Simulation summary

According to ωB97X-D3(BJ), gaseous Co(NMe2)2⁺ (quintet, cation of: bis(dimethylamido)cobalt) (remark: a ground state's spin is unsure) has an energy of zero-point vibrations of 4.431 eV.

At the LAK on r2SCAN geometries level, an O vacancy (charge +1; the missing O was bonded to 2 In, 1 Ga and 1 Zn; nearest metals Ga at 1.8 Å, In at 2.2 Å, In at 2.6 Å, Zn at 2.7 Å and Ga at 3.7 Å) in a-In–Ga–Zn–O with cation ratio In:Ga:Zn = 3:1:2 (remark: not checked against measurements; a learned potential made the glass; it may ionize in a larger cell; this form is never the stable one in HSE06) shows an RMS field spread σ_B of the whole In, Ga and H EPR hyperfine pattern about its center of gravity of 110.4 mT, an rms width of the whole ESR spectrum from In, Ga and H hyperfine coupling with the dominant nucleus omitted of 16.3 mT and an effective fraction of the ~170-atom cell over which the spin is delocalised (participation ratio) of 0.031.

According to HSE06-D3(BJ)//r2SCAN+rVV10, the etch step (*O)2SiF2 + Cl2(g) → (*O)SiClF2 + *OCl (Cl2 breaking the Si-O back bond; once the site has reacted with 1 HF) on amorphous SiO2 surface bearing 1.4 free OH groups per square nanometer (at the Si that starts bonded to F at 1.58, F at 1.58, O at 1.59 and O at 1.60 Å, whose 1.59 Å bond breaks, 1.45 nm² cell) (remark: r2SCAN+rVV10 missed its lab check on barriers; a lower path may exist; one patch of a glass that a learned potential made; one site of one small amorphous model; the surface is metastable, as it has a lower form) has a reaction barrier measured from the adsorbed initial state of 3.30 eV, a transition-state energy relative to the separated reactants of 2.89 eV, an E_a (reverse) of 1.68 eV and an effective barrier (largest energy rise from an earlier to a later state along the pathway) of 3.30 eV.

According to LDA, wurtzite Al0.67Sc0.33N with 16.7% Ga on the cation sublattice ((0001) film at -1% biaxial strain, one quasi-random Al24Sc16Ga8N48 cell) (remark: the same calculation in r2SCAN+rVV10 missed its lab check) has an ordinary component of the high-frequency dielectric tensor, E ⊥ c of 5.53 and an ion-clamped dielectric constant parallel to c of 5.80.

According to r²SCAN, the point defect W(Hf) in HfZrO4 (Pc, No. 7) (net spin 1 μB at charge -3 and 0 μB at charge -4) (remark: one charge would lose its carrier to a band; this method missed its lab check) has an E(-3/-4) - E_VBM of 4.56 eV and an E_CBM - E(-3/-4) of -0.09 eV.

At the HSE06 level, Pca21-phase HfO2 doped with 6.25% Y and 3.12% Ti (cation-site basis) and containing 1.56% compensating O vacancies (O-site basis) (stress-free, one quasi-random Hf29Y2TiO63 cell) (remark: not checked against measurements) shows an average high-frequency dielectric constant ε_∞ of 4.39.

According to r2SCAN+rVV10, a wurtzite Al0.67Sc0.33N(0001) film sandwiched between two Pt(111) electrodes under short-circuit boundary conditions (12 cation planes thick, ordered alloy with zigzag chains of the rarer cation, fcc Pt strained to fit the film, abrupt single-domain model, at the interface that the polarization points away from) (remark: not checked against measurements) has an areal density of contacts between aluminum in the film and platinum in the electrode of 21.7 per nm², a d_min(Al_film–Pt_electrode) of 3.01 Å and an interatomic distance averaged over Al(film)···Pt(electrode) contacts of 3.05 Å.

At the r²SCAN level, an isolated [100] wire in vacuum, 0.58 nm in diameter, of RuAl (Pm-3m, No. 221) (6 atoms per repeat, as Al3Ru3) (remark: this method missed its lab check on elements' work functions; magnetic here, unlike the bulk, perhaps spuriously) shows a work function Φ of 4.15 eV.

According to LAK on r2SCAN geometries, an O atom (bonded to 1 In and 3 Zn at 1.93 to 2.10 Å) in a-In-Zn-O (cation ratio In:Zn = 1:3) (defect-free, quenched sample 1) (remark: such values missed their lab check; a learned potential made the glass) has a ¹⁷O NMR quadrupolar coupling parameter C_Q of -1.70 MHz.

According to r²SCAN, V(O)-Ga(Zr) in m-ZrO2 (charge +1, on the O site with 3 Zr at 2.05 to 2.16 Å) has an atoms-in-molecules (AIM) charge of one oxygen atom 1.6 Å from the defect's center of -1.37 e, an atoms-in-molecules (AIM) charge of one oxygen atom 1.8 Å from the defect's center of -1.31 e, an atoms-in-molecules (AIM) charge of one oxygen atom 2.1 Å from the defect's center of -1.31 e, an atoms-in-molecules (AIM) charge of one oxygen atom 2.6 Å from the defect's center of -1.32 e, an atoms-in-molecules (AIM) charge of one zirconium atom 2.7 Å from the defect's center of 2.62 e and an atoms-in-molecules (AIM) charge of one zirconium atom 2.8 Å from the defect's center of 2.63 e.

According to rev-vdW-DF2, the band of the rock of NH2 bonded to Si (2 modes per cell) at the reacting site before the step N-H* + SiMe2(NMe2)2 → N-SiMe2(NMe2)* + HNMe2 on β-phase Si3N4 (0001) surface with areal densities of 6.0 NH2/nm² and 6.0 NH/nm² (1.5 nm² cell) (remark: such values missed their lab check in r2SCAN+rVV10; less sure, as it couples to atoms that were held) has an intensity-weighted mean harmonic frequency of 869 1/cm.

According to LAK on r2SCAN geometries, an O atom (bonded to 2 Ga and 1 Zn; 2.56 Å from the defect) at an O vacancy holding one H (charge -1; as H on metal; the missing O was bonded to 1 Ga and 3 Zn; nearest metals Ga at 1.6 Å, Zn at 1.6 Å, Ga at 2.0 Å, Ga at 3.2 Å and Ga at 3.3 Å) in a-In–Ga–Zn–O with cation ratio In:Ga:Zn = 1:3:2 (remark: such values missed their lab check; a learned potential made the glass; it may ionize in a larger cell; metals trap two of the electrons, and in HSE06 such forms are almost never as stable as charge +1) has a ¹⁷O NMR quadrupolar coupling parameter C_Q of 3.92 MHz.

At the HSE06 on r2SCAN geometries level, 4H-SiC (P63mc) doped with 7.6×10²⁰ cm⁻³ Sb (1.56% of the C sublattice) (periodic array of neutral dopants, site beside 4 Si (hexagonal), at the undoped r2SCAN lattice, site symmetry 3m, no spin-orbit coupling) (remark: not checked against measurements; another form is close in energy, and other methods may prefer it) shows a Fermi energy referenced to the CBM (RBA, dopant-free host, same electron density) of 0.288 eV and a N(E_F) of the undoped host with rigid bands filled to the same electron concentration of 5.6e+21 per eV per cm³.

According to r²SCAN, the Σ29 (520)[001] symmetric tilt grain boundary in CsCl-type RhAl has a smallest distance between two Al atoms of 2.59 Å, a shortest Al–Rh interatomic distance of 2.44 Å and a smallest distance between two Rh atoms of 2.56 Å.

At the RPBE//r2SCAN+rVV10 level, the etch step (*Ge)3GeH + HF(g) + HF(g) → (*Ge)3GeF + HF(g) + H2(g) (HF replacing H, with a second HF as the proton's relay) on Ge(111), with one H on each top Ge atom (1.25 nm² cell) (remark: not checked against measurements) shows a co-adsorption energy of the two reactant molecules (negative if bound) of -0.11 eV, an E(separated products) − E(separated reactants) of -0.33 eV, an energy change on forming the adsorbed products from the separated reactants of -0.53 eV and an E_des (both gaseous products together) of 0.20 eV.

According to HSE06, a-InYO_x (In:Y = 5:1) (remark: a learned potential made the glass; not checked against measurements) has an In contribution to the conduction band minimum of 41 %, an Y contribution to the conduction band minimum of 3 % and an O contribution to the conduction band minimum of 56 %.

According to HSE06 (relaxed in HSE06), an interstitial O2 molecule in amorphous In-Ga-Zn oxide (In:Ga:Zn = 3:2:1) (at a site beside a void where it rests at charge 0 as a triplet O2 molecule, with O bonded to no metal, and O bonded to no metal) (remark: a learned potential made the glass; not checked against measurements, and a related check on crystals missed; one site in one model; includes a lasting rearrangement of the glass) has an E_CBM - E(0/-2) of 0.07 eV and an E_CBM - E(-1/-2) of 0.32 eV.

At the optB88-vdW//r2SCAN+rVV10 level, the reaction [C5H7O2]* + Hf(NEtMe)4 → NEtMe* + [C5H7O2]Hf(NEtMe)3* (Hf(NEtMe)4 = tetrakis(ethylmethylamido)hafnium) at a full inhibitor layer of acetylacetone (enol) (bound by Hacac + OH* → C5H7O2* + H2O; 3.3 per nm²) on a-HfO2 with a surface OH coverage of 6.7 per nm² (1.19 nm² cell) (remark: not checked against measurements; a higher saddle may lie on the way; an unconfirmed saddle; crowded by its periodic images; one patch of a glass that a learned potential made) shows an energy barrier with respect to the adsorbed state of 2.45 eV.

At the r²SCAN level, V(In)-Sn(In) in bixbyite In2O3 (Ia-3, No. 206) (charge -2, on the In site with 6 O at 2.18 Å and the In site with 6 O at 2.13 to 2.23 Å) (remark: such values missed their lab check, which had only other elements) shows an initial-state In 3d BE shift vs. the perfect crystal (avg. of 2 atoms, 2.9 Å from defect center) of -0.81 eV, an initial-state In 3d BE shift vs. the perfect crystal (avg. of 2 atoms, 4.4 Å from defect center) of -1.01 eV and an initial-state In 3d BE shift vs. pristine bulk (one atom, 5.0 Å from defect center) of -1.01 eV.

According to CCSD(T)//ωB97X-D3(BJ), the gas-phase dissociative electron attachment e⁻ + AgCl(CNMe) → AgCl + CNMe⁻ (as loosely held pieces) (CNMe: methyl isocyanide) (remark: not checked against measurements) has a thermodynamic energy threshold E_thr at 0 K of 1.87 eV.

According to PBEsol + dilute-defect thermodynamics, Al2Sc (Fd-3m, No. 227) (0.2 at.% excess Sc) (remark: the same calculation in r2SCAN missed its lab check on diffusion in compounds; a lower path may exist) has an effective activation energy for diffusion via the Al interstitial at 300 °C (formation + migration) of 4.27 eV and an effective activation energy for diffusion via the Sc interstitial at 300 °C (formation + migration) of 3.95 eV.

According to r2SCAN+rVV10, a vacancy of O at the 180° domain wall on (11-20) in R3c LiNbO3 (the Y wall, charge +2, defect at (0.25, 0.625, 0.875) of the non-polar parent's rhombohedral cell, one defect per 82 Å² of wall) (remark: not checked against measurements; uncorrected for its images' field, which can attract the wall) has a barrier to the wall stepping through the defect in the more favorable direction of 0.179 eV, an activation energy for the domain wall to step through the defect (harder direction) of 0.227 eV, an overall DW propagation barrier across the defect site (easier direction) of 0.284 eV and an overall DW propagation barrier across the defect site (harder direction) of 0.304 eV.

At the r2SCAN+rVV10 level, a top Al atom (originally bonded to 2 O and 2 F) carrying 3 H (the surface has 3 F fewer) on amorphous Al2O3 with 7.2×10¹⁴ F atoms/cm² (1.11 nm² cell) (remark: a state may be metastable; one patch of a glass that a learned potential made; the surface is metastable, as it has a lower form) shows a net Bader charge on the Al atom of 2.44 e, a total Bader charge of the ligands of -2.35 e, a displacement of the Al atom toward the vacuum of -0.06 Å, a bond length from the Al atom to its nearest bonded surface atom of 1.80 Å and a number of bonds still linking the Al atom to the surface of 2.

According to r²SCAN, a Zn atom (bonded to 4 O; 2.51 Å from the defect) at interstitial H (charge -1; as a hydroxyl; nearest metals Zn at 2.4 Å, Zn at 2.5 Å, Ga at 2.5 Å, Zn at 2.9 Å and Zn at 3.1 Å) in a-InGaZnO4 cooled at a rate of 270 × 10¹² K/s (remark: such values missed their lab check; a learned potential made the glass; metals trap two of the electrons, and in HSE06 such forms are almost never as stable as charge +1) has a ⁶⁷Zn quadrupole coupling C_Q (eQV_zz/h) of 20.2 MHz and an electric field gradient asymmetry parameter of 0.63.